DFT results

## amorphous SiO2 with 1.4 free OH per nm², top Si atom (originally bonded to 4 O) carrying 2 Me2amd (the surface has 2 H on its O atoms; Me2amd = N,N'-dimethylacetamidinate), 1.45 nm² cell
r2SCAN+rVV10 results
remark: another bridge of the slab opens too; one patch of a glass that a learned potential made; the site is in a strained three-membered ring; the surface is metastable, as it has a lower form
Bader charge of the Si atom: 3.28 e
combined Bader charge of the ligands: -1.52 e
outward relaxation of the Si atom: 1.31 Å
bond length from the Si atom to its nearest bonded surface atom: 1.61 Å
residual coordination number of the Si atom to the surface: 2

## c-diindium trioxide, vacancy–Zn complex (Vac(In)–Zn(In)), charge -1, spin 1/2, on the In site with 6 O at a mean 2.18 Å and the In site with 6 O at a mean 2.19 Å, about C1 symmetry, nucleus: O with 4 In at 2.16 to 2.26 Å, 3.62 Å from the atom with the most spin
r2SCAN on HSE06 geometries results
¹⁷O quadrupole coupling constant: -1.11 MHz
Voronoi spin population of the atom: 0.018 electrons